[PBEsol on r²SCAN geometries] molybdenum phosphide (MoP) (P-6m2), manganese-on-molybdenum substitution (remark: not checked against measurements): solution energy (against bulk Mn and bulk Mo) = 0.96 eV
[ωB97M-V//r²SCAN+rVV10] hydroxylated anatase TiO2(001) surface with a terminal OH density of 4.7 nm⁻², reaction O-Ti(OMe)3* + H2O → O-Ti(OH)(OMe)2* + MeOH (co-reactant's ligand exchange; following O-H* + Ti(OMe)4 → O-Ti(OMe)3* + MeOH; the grafted Ti is bonded to one O and one OH of the surface), periodic surface cell, 1.28 nm² (remark: not checked against measurements): adsorption energy before reaction (negative if bound) = -0.78 eV, reaction energy (from the separated reactants to the separated products) = 0.62 eV, reaction energy (from the separated reactants to the separated products, at the best site found) = 0.12 eV, reaction energy (from the separated reactants to the adsorbed products, before desorption) = 0.11 eV, desorption energy of the gaseous product = 0.50 eV
[r²SCAN ΔSCF on r²SCAN+rVV10 geometries] clean Pt(111) surface, C atom (in C2H5Al; bonded to 3 H and C) of reacted AlEt3 (split into C2H5Al (on Pt) and 2 × C2H5 (on Pt)), adsorbate coverage of 0.94 per nm² (remark: its lab check passed, but had no case like this; other products may be lower; a charge-transfer final state, so the main line may lie higher): core-level C 1s binding energy (from the Fermi level, calibrated to one measured line) = 284.33 eV
[PBEsol on r²SCAN+rVV10 geometries] unsupported 6-cation-layer (111) slab cleaved from ferroelectric o-ZrO2 (Pca21), P ∥ c, 1 × (OH⁻ at +P, H⁺ at −P), 2 Y_Zr + 1 V_O per 46 Å² cell, dopants mid-film (remark: not checked against measurements; sensitive to the arrangement of H; its sign can depend on which middle layer the dopants took): change on doping in the vacuum-level step (polarization's positive face minus polarization's negative face) = 0.56 eV
[PBEsol + defect scattering theory] Al2Y (Fd-3m), complex formed by a vacancy on the aluminum sublattice and an interstitial oxygen atom (remark: not checked against measurements): residual resistivity in the dilute limit = 46.9 μΩ cm per at.%
[binary-encounter-Bethe (BEB) theory on G0W0 levels//ωB97X-D3(BJ)] gaseous MoCp2(OMe)2, name: bis(cyclopentadienyl)dimethoxomolybdenum (remark: not checked against measurements): peak total electron-impact ionization cross section = 42.0 Å², electron energy at the peak of the ionization cross section = 72 eV
[HSE06] ferroelectric lithium niobate, interstitial silver atom (remark: a lower state may be missing; a less sure level; a charge may not be stable; the guest may have taken a host atom's site; this method missed its lab check on levels): emission width at 300 K (electron capture at charge +2) = 0.74 eV
[PBEsol] nitrogen at the Σ19 (331)[1-10] symmetric tilt grain boundary in face-centered cubic copper, Γ = 1/1.11 atoms/nm² (remark: only its sign in r2SCAN was checked against measurements): Rice-Wang change in the work of separation per solute atom (negative if embrittling) (solute left where the cleavage finds it) = -0.33 eV
[DD-r²SCAN] ordered Hf0.5Zr0.5O2 (Pc), tantalum-on-hafnium substitution, total magnetic moment 1 μB for q = 0 and 2 μB for q = -1 (remark: the host also self-traps holes; such values missed their lab check): vertical emission energy if radiative (hole capture at charge -1) = 4.52 eV, vertical photoionization energy (hole release from charge 0) = 6.21 eV
[RPBE//rev-vdW-DF2] the reaction Hf(MeCp)(NH)* → Hf(NH)* + (MeCp)* on Hf/N-terminated HfN(100) (remark: this method puts whole depositions too far uphill): reaction energy (each species adsorbed separately) = 1.37 eV
[PBEsol] diffusion of the pair of substitutional S and a vacancy on Ru sites in bulk CsCl-type RuAl (remark: not checked against measurements; the defect's lowest form includes an antisite, and might come apart; a path might leave an antisite behind): migration barrier = 2.06 eV
[r²SCAN on r²SCAN+rVV10 geometries] amorphous SnO2, reaction Sn-O + NH3 → Sn-NH2 + H-O of one molecule with one Sn-O bond, mean over 3 typical bonds (remark: barely checked against measurements; a learned potential made the glass; probably about 0.2 eV too low, to judge by coupled cluster on molecules; the search is unsure in glasses with a metal; at some sites the attacked bond doesn't fully break; at some sites it includes a lasting rearrangement of the glass): transition-state energy (relative to the free gas and the empty glass) = 3.09 eV